α-quartz SiO2(0001) with 9.7 Q2 silanols (OH groups) per nm², etch step (*O)2Si(OH)2 + HF(g) + H2O(g) → (*O)SiF(OH)2 + *OH + H2O(g) (HF breaking the Si-O back bond, with H2O as the proton's relay), 1.44 nm² cell
functional: ωB97M-V//r2SCAN+rVV10 with a CCSD(T) cluster correction
remark: r2SCAN+rVV10 missed its lab check on barriers
activation barrier relative to the adsorbed state: 1.52 eV
relative energy of the transition state, with the separated reactants as zero: 0.63 eV
ETS − E_products(ads): 0.64 eV

W native oxide, modeled as a-WO3 with 4.1 OH/nm², reaction C3H9Si* + H2 → C3H10Si + H* at a full inhibitor layer of (dimethylamino)trimethylsilane (bound by SiMe3(NMe2) + H* → SiC3H9* + C2H7N; 2.7 per nm²), 1.46 nm² cell
functional: ωB97M-V//r2SCAN+rVV10
remark: r2SCAN+rVV10 missed its lab check on layers' densities and losses; a higher saddle may lie on the way; one patch of a glass that a learned potential made
activation energy from the adsorbed state: 2.33 eV
transition-state level, with the zero of energy at the separated reactants: 2.23 eV

clean Ge(001)-(2×1) surface, reaction NH3(g) → NH2* + H* (dissociative adsorption) at the two atoms of one dimer (bare Ge and bare Ge), 2.56 nm² cell
functional: rev-vdW-DF2//r2SCAN+rVV10
remark: r2SCAN+rVV10 missed its lab check on barriers
activation barrier relative to the adsorbed state: 1.34 eV
ΔE‡ measured from the infinitely separated reactants: 0.36 eV
reverse barrier: 1.00 eV

(2×1)-reconstructed Si0.5Ge0.5(100) surface with each dimer atom capped by a single hydrogen atom, reaction Si-H* + ZnEt2 → Si-ZnEt* + C2H6 (ligand exchange on a hydrogen-ended surface), 1.22 nm² cell
functional: rev-vdW-DF2//r2SCAN+rVV10
remark: not checked against measurements; one random arrangement of the alloy
activation barrier relative to the adsorbed state: 1.30 eV
ΔE‡ measured from the infinitely separated reactants: 0.84 eV
barrier for the back reaction of the adsorbed products: 2.12 eV
effective energy barrier including the desorption step (largest climb from any state to any later state): 1.30 eV

clean Cu(111), reaction [C6H4S]H* + RuO4 → [C6H4S]ORuO2(OH)* at a full inhibitor layer of benzenethiol (bound by PhSH → C6H5S* + ½ H2; 5.4 per nm²), 1.48 nm² cell
functional: optB88-vdW//r2SCAN+rVV10
remark: not checked against measurements; the adsorbed precursor is ionized, so this holds only at about one per cell
activation energy from the adsorbed state: 0.94 eV

otherwise bare GaN(10-10), reaction C2H5* + H* → C2H6(g) (recombinative desorption) at two bonded surface atoms (Ga-C2H5 and N-H), 1.32 nm² cell
functional: ωB97M-V//r2SCAN+rVV10
remark: r2SCAN+rVV10 missed its lab check on barriers
forward activation energy: 2.61 eV
barrier for the back reaction of the adsorbed products: 1.20 eV

hydroxylated wurtzite ZnO(0001) (5.6 bridging OH nm⁻²), reaction OH* + aniline → NHPh* + H2O (surface group's replacement), 1.08 nm² cell
functional: RPBE//r2SCAN+rVV10
remark: not checked against measurements; a more strongly bound state lies off this path; the polar slab has an unscreened field; the product isn't quite the equation's
activation barrier relative to the adsorbed state: 0.46 eV
effective energy barrier including the desorption step (largest climb from any state to any later state): 1.40 eV

Si(100)-(2×1):H with one H per dimer atom, reaction HfCp(OMe)3 → Hf(C5H5)(OMe)2* + OMe* (opening one of the surface's Si-Si bonds; HfCp(OMe)3 = (cyclopentadienyl)trimethoxohafnium), 1.18 nm² cell
functional: ωB97M-V//r2SCAN+rVV10
remark: r2SCAN+rVV10 missed its lab check on barriers; a lower path may exist
activation energy from the adsorbed state: 2.00 eV
transition-state level, with the zero of energy at the separated reactants: 1.33 eV

amorphous Al2O3 with 7.2 OH/nm², reaction ZnEt2 → ZnEt* + Et* (ZnEt2 = diethylzinc), 1.11 nm² cell
functional: HSE06-D3(BJ)//r2SCAN+rVV10
remark: r2SCAN+rVV10 missed its lab check on barriers; a higher saddle may lie on the way; a lower path may exist; one patch of a glass that a learned potential made; other bonds change too; the slab has a lower form
activation energy from the adsorbed state: 1.20 eV
transition-state level, with the zero of energy at the separated reactants: 0.05 eV

bare W(110), reaction Mo(C6H6)2 → C12H11Mo* + H* (by C-H scission) at a full inhibitor layer of acetic acid (bound by AcOH → C2H3O2* + ½ H2; 7.4 per nm²), 1.48 nm² cell
functional: r2SCAN+rVV10
remark: not checked against measurements; from a constrained structure, not a true saddle; the inhibitors move aside, over an unknown barrier
activation energy from the adsorbed state: 6.87 eV

amorphous Ta2O5 with 4.7 OH/nm², reaction C5H13O2Si* + H2 → C5H14O2Si + H* at a full inhibitor layer of trimethoxy(propyl)silane (bound by Si(nPr)(OMe)3 + H* → SiC5H13O2* + CH4O; 1.6 per nm²), 1.27 nm² cell
functional: optB88-vdW//r2SCAN+rVV10
remark: r2SCAN+rVV10 missed its lab check on layers' densities and losses; one patch of a glass that a learned potential made; the slab has a lower form
activation energy from the adsorbed state: 2.46 eV
transition-state level, with the zero of energy at the separated reactants: 2.37 eV
reaction energy from the separated reactants to the adsorbed products: 1.31 eV
overall energy change of reaction from isolated reactants to isolated products: 2.73 eV
energy cost of desorbing the volatile by-product: 1.42 eV

clean GaAs(001)-c(4×4)β surface, reaction H2O(g) → OH* + H* (dissociative adsorption) at the two atoms of one dimer (bare As and bare As), the dimer is the middle one of its block, 1.28 nm² cell
functional: HSE06-D3(BJ)//r2SCAN+rVV10
remark: r2SCAN+rVV10 missed its lab check on barriers
activation barrier relative to the adsorbed state: 2.29 eV
ΔE‡ measured from the infinitely separated reactants: 2.01 eV
reverse barrier: 0.65 eV

amorphous Si3N4 surface with 4.3 NH2 nm⁻² and 4.3 NH nm⁻², reaction NH2* + EtSH → SEt* + NH3 (EtSH = ethanethiol), 1.16 nm² cell
functional: HSE06-D3(BJ)//r2SCAN+rVV10
remark: r2SCAN+rVV10 missed its lab check on barriers; its edge-sharing tetrahedra may be unusually reactive; one patch of a glass that a learned potential made; the slab has a lower form
activation energy from the adsorbed state: 1.07 eV
transition-state level, with the zero of energy at the separated reactants: 0.31 eV

F-terminated rutile TiO2(110) with terminal and bridging fluorine densities of 5.2 and 5.2 nm⁻², respectively, etch step *TiF2 + *O + HF(g) + HF(g) → *TiF2-F + *O-H + HF(g) (HF splitting its H-F bond over TiF2 and O, with a second HF as the proton's relay), at a site where one Ti atom starts bonded to O at 1.86, O at 1.90, O at 1.90, O at 2.02, F at 1.97, F at 1.97 Å, 1.15 nm² cell
functional: RPBE//r2SCAN+rVV10
remark: not checked against measurements; sensitive to the slab's thickness; the surface is metastable, as it has a lower form
activation barrier relative to the adsorbed state: 1.73 eV
relative energy of the transition state, with the separated reactants as zero: 1.62 eV
ETS − E_products(ads): 0.47 eV

Ir(111) with 3.9 O/nm² on the terrace, etch step *IrO2 + *O → IrO3(g) (the Ir is an adatom, and takes O from the terrace), 1.02 nm² cell
functional: r2SCAN+rVV10
remark: not checked against measurements; a higher saddle may lie on the way; its electronic state is in doubt
barrier height: 1.11 eV
ETS − E_products(ads): 0.18 eV

pristine (100) surface of TiN, reaction benzotriazole → C6H4N3* + H* (by N-H scission, with the H going to the surface's N), 1.16 nm² cell
functional: r2SCAN+rVV10
remark: this method missed its lab check on barriers
activation energy from the adsorbed state: 0.57 eV
transition-state level, with the zero of energy at the separated reactants: -1.08 eV